DFT results

1. CsCl-type IrAl: PBE mean Fermi speed 3.884 10⁵ m/s, shear modulus (VRH average) 94.70 GPa, E_Hill 250.0 GPa, elastic constant C11 309.4 GPa, elastic constant C12 192.8 GPa, elastic constant C44 131.1 GPa
2. GeSb in Fm-3m, +1% biaxial strain in the (001) plane: r2SCAN mean Fermi speed 14.73 10⁵ m/s, elastic strain energy 2.686 meV per atom, average in-plane stress (tensile positive) 1.784 GPa
3. CuIn in No. 166: r2SCAN+rVV10 (remark: doubtful) mean Fermi speed 11.01 10⁵ m/s
4. PbVN₂ in No. 166: WC mean Fermi speed 4.530 10⁵ m/s
5. Cu3In in P-3m1, on the lattice of Ag3In: PBEsol (remark: doubtful) mean Fermi speed 8.575 10⁵ m/s
6. Li₂Pb in No. 225: PBE mean Fermi speed 6.436 10⁵ m/s
7. MoVN₂ in No. 123: PBEsol+SOC mean Fermi speed 4.389 10⁵ m/s
8. HfMoN₂ in No. 164: optB88-vdW (remark: doubtful) mean Fermi speed 3.481 10⁵ m/s
9. antimony (Sb) in No. 221: PBE mean Fermi speed 15.63 10⁵ m/s
10. TiMoN₂ in No. 164, at 15 gigapascals: PBEsol (remark: doubtful) mean Fermi speed 3.675 10⁵ m/s
11. delafossite CuScO2 in R-3m, at 6 GPa: MS2 (remark: doubtful) mean Fermi speed 1.739 10⁵ m/s
12. MnAg3 in Pmm2: PBE (remark: doubtful) mean Fermi speed 5.395 10⁵ m/s
13. IrAl₃ in No. 187: PBEsol (remark: doubtful) mean Fermi speed 5.619 10⁵ m/s
14. GaSb in P4/mmm: r2SCAN (remark: doubtful) mean Fermi speed 8.802 10⁵ m/s
15. TaSiCSn in No. 25: PBEsol (remark: doubtful) mean Fermi speed 3.823 10⁵ m/s
16. layered lithium nickel oxide in No. 166: PBE mean Fermi speed 1.558 10⁵ m/s, spin polarization ratio near the Fermi energy 99.96 %, maximum atom-resolved spin moment 0.767 μ_B
17. CoRh in No. 187: PBE mean Fermi speed 3.731 10⁵ m/s, spin polarization ratio near the Fermi energy -28.48 %, maximum atom-resolved spin moment 2.025 μ_B, ab-plane unscreened plasma frequency 6.627 eV, directionally averaged resistivity–mean free path product 6.275 10⁻¹⁶ Ω m², ρλ perpendicular to the c-axis 6.234 10⁻¹⁶ Ω m²
18. L11 NiCu, at 1.5 gigapascals: r2SCAN+rVV10 mean Fermi speed 4.001 10⁵ m/s, maximum atom-resolved spin moment 0.277 μ_B
19. magnesium (Mg) in No. 139: PBEsol (remark: doubtful) mean Fermi speed 10.42 10⁵ m/s
20. NbMo in Pm-3m: PBE (remark: doubtful) mean Fermi speed 8.546 10⁵ m/s
21. TlGaBi₂ in No. 123: SCAN (remark: doubtful) mean Fermi speed 6.646 10⁵ m/s
22. AuCu3-type ScIn3 in Pm-3m, on the lattice of YIn3: PBE (remark: doubtful) mean Fermi speed 5.923 10⁵ m/s
23. hexagonal close-packed nickel: LDA (remark: doubtful) mean Fermi speed 2.224 10⁵ m/s
24. CsCl-type AuLi in Pm-3m: r2SCAN (remark: doubtful) mean Fermi speed 11.82 10⁵ m/s